DFT results

| Formula | Case | Functional | Remark | Result |
|---|---|---|---|---|
| clean TiN(100) surface | reaction imidazole → N2C3H3* + H* (by N-H scission, with the H going to the surface's N), 10 Pa gas pressure, 1.16 nm² cell | transition-state theory on r2SCAN+rVV10 | this method missed its lab check on sticking probabilities; its electronic state is in doubt; with estimated vibrations | log10 of the forward prefactor in s⁻¹ at 250 °C, with the adsorbed state as the initial state 12.5; log10(k/s⁻¹) from the adsorbed state at 250 °C 5.8 |
| amorphous WO3 with 4.1 OH per nm² (a model of tungsten's native oxide) | reaction O-H* + MoOCl4 → O-MoCl4(OH)*, 1.46 nm² cell, gas at 10 Pa | transition-state theory on r2SCAN+rVV10 | this method missed its lab check on sticking probabilities; one patch of a glass that a learned potential made; other bonds change too; the saddle may be that of another motion; with estimated vibrations | log10 of the forward prefactor in s⁻¹ at 250 °C, with the adsorbed state as the initial state 11.9; log10(k/s⁻¹) from the adsorbed state at 250 °C 3.2 |
| a-SiO$_{2}$ with a surface OH coverage of 4.1 per nm² | reaction O-[C6H15Si]* + MoCl5 → O-MoCl4* + [C6H15Si]Cl at a full inhibitor layer of butyl(dimethylamino)dimethylsilane (bound by SiMe2(nBu)(NMe2) + H* → SiC6H15* + C2H7N; 2.1 per nm²), less one molecule per cell,, 10 Pa gas pressure, 1.45 nm² cell | transition-state theory on r2SCAN+rVV10 | not checked against measurements; one patch of a glass that a learned potential made; the slab has a lower form; with estimated vibrations | log10 of the forward prefactor in s⁻¹ at 400 °C, with the adsorbed state as the initial state 11.6; log10(k/s⁻¹) from the adsorbed state at 400 °C -3.2 |
| amorphous Si3N4 with 4.3 NH2 and 4.3 NH per nm² | reaction N-H* + Ta(NtBu)(NMe2)3 → N-Ta(NHtBu)(NMe2)3* (Ta(NtBu)(NMe2)3 = (tert-butylimido)tris(dimethylamido)tantalum), 1.16 nm² cell, gas at 10 Pa | transition-state theory on r2SCAN+rVV10 | this method missed its lab check on sticking probabilities; crowded by its periodic images; its edge-sharing tetrahedra may be unusually reactive; one patch of a glass that a learned potential made; the slab has a lower form; with estimated vibrations | log10 of the forward prefactor in s⁻¹ at 250 °C, with the adsorbed state as the initial state 11.2; log10(k/s⁻¹) from the adsorbed state at 250 °C 5.4 |
| a-TiO$_{2}$ with a surface OH coverage of 4.1 per nm² | reaction Mo(MeCp)(CO)2(NO) → Mo(MeCp)(CO)(NO)* + CO (Mo(MeCp)(CO)2(NO) = dicarbonyl(methylcyclopentadienyl)(nitrosyl)molybdenum), 10 Pa gas pressure, 1.46 nm² cell | transition-state theory on r2SCAN+rVV10 | this method missed its lab check on sticking probabilities; one patch of a glass that a learned potential made; with estimated vibrations | log10 of the forward prefactor in s⁻¹ at 250 °C, with the adsorbed state as the initial state 12.1; log10(k/s⁻¹) from the adsorbed state at 250 °C -0.9 |
| amorphous HfO2 with 6.7 OH per nm² | reaction Hf(NMe2)4 → HfC8H24N4(H)* (in which the surface's O-H bond parts, with what it took from the surface in brackets; Hf(NMe2)4 = tetrakis(dimethylamido)hafnium) at a full inhibitor layer of methoxytrimethylsilane (bound by SiMe3(OMe) + H* → SiC3H9* + CH4O; 2.5 per nm²), less one molecule per cell,, 1.19 nm² cell, gas at 10 Pa | transition-state theory on r2SCAN+rVV10 | not checked against measurements; from a constrained structure, not a true saddle; one patch of a glass that a learned potential made; with estimated vibrations | log10 of the forward prefactor in s⁻¹ at 250 °C, with the adsorbed state as the initial state 9.9; log10(k/s⁻¹) from the adsorbed state at 250 °C 7.1 |
| bare (110) face of tungsten | reaction [C2H6N]* + HfCp(OMe)3 → OMe* + [C2H6N]Hf(C5H5)(OMe)2 (HfCp(OMe)3 = (cyclopentadienyl)trimethoxohafnium) at a full inhibitor layer of bis(dimethylamino)dimethylsilane (bound by SiMe2(NMe2)2 → SiC4H12N* + C2H6N*; 1.3 per nm²), 10 Pa gas pressure, 1.48 nm² cell | transition-state theory on r2SCAN+rVV10 | not checked against measurements; a structure isn't fully relaxed; from a constrained structure, not a true saddle; with estimated vibrations | log10 of the forward prefactor in s⁻¹ at 250 °C, with the adsorbed state as the initial state 7.1; log10(k/s⁻¹) from the adsorbed state at 250 °C -7.4 |
| amorphous Ta2O5 with 4.7 OH per nm² | reaction O-H* + MoO2Br2 → O-MoOBr2(OH)*, 1.27 nm² cell, gas at 10 Pa | transition-state theory on r2SCAN+rVV10 | this method missed its lab check on sticking probabilities; a higher saddle may lie on the way; includes a surface proton's move; one patch of a glass that a learned potential made; other bonds change too; the slab has a lower form; with estimated vibrations | log10 of the forward prefactor in s⁻¹ at 250 °C, with the adsorbed state as the initial state 13.5; log10(k/s⁻¹) from the adsorbed state at 250 °C 11.5 |
| bare (0001) face of ruthenium | reaction [C2H5S]* + Ru(EtCp)2 → EtCp* + [C2H5S]Ru(EtCp) (Ru(EtCp)2 = bis(ethylcyclopentadienyl)ruthenium) at a full inhibitor layer of diethyl sulfide (bound by Et2S → C2H5S* + C2H5*; 2.5 per nm²), 10 Pa gas pressure, 1.57 nm² cell | transition-state theory on r2SCAN+rVV10 | not checked against measurements; from a constrained structure, not a true saddle; with estimated vibrations | log10 of the forward prefactor in s⁻¹ at 250 °C, with the adsorbed state as the initial state 12.8; log10(k/s⁻¹) from the adsorbed state at 250 °C -7.1 |
| bare Pt(111) | reaction [C6H15O3Si]* + Ru(tmm)(CO)3 → [C6H15O3Si]Ru(tmm)(CO)2* + CO (Ru(tmm)(CO)3 = tricarbonyl(trimethylenemethane)ruthenium) at a full inhibitor layer of trimethoxy(propyl)silane (bound by Si(nPr)(OMe)3 → SiC6H15O3* + ½ H2; 1.8 per nm²), 1.67 nm² cell, gas at 10 Pa | transition-state theory on r2SCAN+rVV10 | not checked against measurements; an unconfirmed saddle; with estimated vibrations | log10 of the forward prefactor in s⁻¹ at 250 °C, with the adsorbed state as the initial state 11.8; log10(k/s⁻¹) from the adsorbed state at 250 °C -5.6 |
| bare (110) face of molybdenum | reaction Ru(tmm)(CO)3 → Ru(tmm)(CO)2* + CO* (Ru(tmm)(CO)3 = tricarbonyl(trimethylenemethane)ruthenium) at a full inhibitor layer of bis(dimethylamino)dimethylsilane (bound by SiMe2(NMe2)2 → SiC6H17N2* + ½ H2; 2.0 per nm²), 10 Pa gas pressure, 1.54 nm² cell | transition-state theory on r2SCAN+rVV10 | not checked against measurements; from a constrained structure, not a true saddle; the inhibitors move aside, over an unknown barrier; the rate leaves out the wait in a deeper state, so may be far too fast; the top may be a constrained point on the way into the layer; with estimated vibrations | log10 of the forward prefactor in s⁻¹ at 250 °C, with the adsorbed state as the initial state 11.0; log10(k/s⁻¹) from the adsorbed state at 250 °C 10.7 |
| hydroxylated ($\bar{1}$11) surface of monoclinic ZrO$_{2}$, with 4.5 bridging OH groups per nm² | reaction O-[C3H9Si]* + HfCl4 → O-HfCl3* + [C3H9Si]Cl at a full inhibitor layer of (dimethylamino)trimethylsilane (bound by SiMe3(NMe2) + H* → SiC3H9* + C2H7N; 3.0 per nm²), less one molecule per cell,, 10 Pa gas pressure, 1.33 nm² cell | transition-state theory on r2SCAN+rVV10 | not checked against measurements; with estimated vibrations | log10 of the forward prefactor in s⁻¹ at 250 °C, with the adsorbed state as the initial state 13.1; log10(k/s⁻¹) from the adsorbed state at 250 °C -0.1 |